Zn$_{2}$Sn$_{2}$AsBiSb$_{2}$ [No. 5] was studied in GGA-PBEsol, where its electronic density of states near the Fermi level (within about 0.4 eV) equals 0.080 states/eV per atom, its ω$_{max}$(Γ) of the simulation cell equals 230.7 cm^-1 and its mixing energy relative to Zn$_{2}$Sn$_{2}$AsSb$_{3}$ and Zn$_{2}$Sn$_{2}$AsBi$_{3}$ in the C2 structure equals -1.740 meV atom⁻¹. Ta$_{2}$Pt$_{3}$ [No. 69] was studied in vdW-DF2, where its electronic density of states near the Fermi level (within about 0.4 eV) equals 0.724 states/eV per atom. Within optPBE-vdW, Zn$_{2}$InHgAl$_{2}$ [No. 99] (remark: doubtful) is found to have an electronic density of states near the Fermi level (within about 0.4 eV) of 0.358 states/eV per atom. Within GGA-PBEsol, BaCaN$_{4}$ [No. 5] is found to have an electronic density of states near the Fermi level (within about 0.4 eV) of 0.462 states/eV per atom. Nb$_{2}$SO$_{3}$ [No. 6] was studied in r2SCAN+D3(BJ), where its electronic density of states near the Fermi level (within about 0.4 eV) equals 0.367 states/eV per atom and its ω$_{max}$(Γ) of the simulation cell equals 691.9 cm^-1. Ga6AlP3Sb4 [R3m] (on the lattice of Ga6AlP3As4) was studied in r²SCAN, where its electronic density of states near the Fermi level (within about 0.4 eV) equals 0.046 states/eV per atom. Nb$_{8}$Cu$_{2}$AlIn [No. 89] was studied in SCAN, where its electronic density of states near the Fermi level (within about 0.4 eV) equals 0.822 states/eV per atom. Pt$_{8}$Co$_{2}$ZnHg [No. 139] was studied in vdW-DF2, where its electronic density of states near the Fermi level (within about 0.4 eV) equals 1.024 states/eV per atom, its spin polarization ratio near the Fermi energy equals -29.83 % and its highest spin magnetic moment among all atomic sites equals 1.987 μ_B. Within GGA-PBEsol, BaRh6Si4 [P-6m2] is found to have an electronic density of states near the Fermi level (within about 0.4 eV) of 0.361 states/eV per atom, a Hill-averaged shear modulus G$_{H}$ of 88.01 GPa, a Young's modulus E in the Hill approximation of 229.2 GPa, a second-order elastic constant C$_{11}$ of 299.6 GPa, a second-order elastic constant C$_{12}$ of 118.3 GPa and a second-order elastic constant C$_{13}$ of 154.3 GPa. Ru$_{2}$Ge [No. 71] was studied in AM05, where its electronic density of states near the Fermi level (within about 0.4 eV) equals 0.968 states/eV per atom, its Hill-averaged shear modulus G$_{H}$ equals 51.28 GPa, its Young's modulus E in the Hill approximation equals 144.0 GPa, its ω$_{max}$(Γ) of the simulation cell equals 277.5 cm^-1, its Poisson's ratio (Hill) equals 0.404 and its polycrystalline longitudinal elastic wave velocity v$_{l}$ equals 5.433 km s⁻¹. Ca6MgCd3Ga2 [I4mm] was studied in HSE, where its electronic density of states near the Fermi level (within about 0.4 eV) equals 0.490 states/eV per atom. Ti4As4Te3Se [C2] was studied in GGA-PBEsol (remark: doubtful: it relaxed to a cell whose proportions differ from the given one's by over 8%), where its electronic density of states near the Fermi level (within about 0.4 eV) equals 0.220 states/eV per atom, its Hill-averaged shear modulus G$_{H}$ equals 75.96 GPa, its Young's modulus E in the Hill approximation equals 182.0 GPa, its ω$_{max}$(Γ) of the simulation cell equals 312.1 cm^-1, its mixing energy relative to TiAsTe and TiAsSe in the Immm structure equals 11.64 meV atom⁻¹ and its Poisson's ratio (Hill) equals 0.198.